PBEsol on HSE06 geometries gives a Ga vacancy with added 3 H (charge 0; 3.0 Å into the amorphous InGaZnO4 from the interface; nearest its centre are H at 1.3 Å, O at 1.7 Å and Ga at 1.8 Å) in a stack of non-crystalline SiO<sub>2</sub> layer over a non-crystalline InGaZnO<sub>4</sub> underlayer (remark: atoms' shifts narrowly missed their lab check; one small model of the interface; includes a wider rearrangement of the stack; an unsure alignment; atoms move off their sites) an initial-state O 1s BE with the defect minus that without it, for one atom 3.7 Å from the defect center of 0.03 eV, an initial-state In 3d BE with the defect minus that without it, for one atom 3.8 Å from the defect center of -0.27 eV, an initial-state Ga 2p BE with the defect minus that without it, for one atom 3.8 Å from the defect center of -0.24 eV, an initial-state O 1s BE with the defect minus that without it, for one atom 4.2 Å from the defect center of -0.57 eV, an initial-state In 3d BE with the defect minus that without it, for one atom 4.5 Å from the defect center of 0.15 eV and an initial-state O 1s BE with the defect minus that without it, for one atom 4.5 Å from the defect center of -0.16 eV.